Computed values

With r2SCAN, we obtain for BaRuSi in P4/nmm, #129 (remark: metallic, and in good metals electrons carry most of the heat) a Pugh's ratio B/G of 1.48, a longitudinal acoustic velocity of 3.12 km s⁻¹, a transverse acoustic velocity of 1.86 km s⁻¹, an average sound velocity of 2.06 km s⁻¹, a T<sub>Debye</sub> of 198 K and a minimum lattice thermal conductivity of 0.40 W m⁻¹ K⁻¹.
Calculations on Fr<sub>2</sub>NiF<sub>5</sub> in P4/mmm, #123 with r²SCAN+U yield a first-neighbor distance r(Ni–F) of 1.82 Å and a first-neighbor distance r(Fr–F) of 3.15 Å.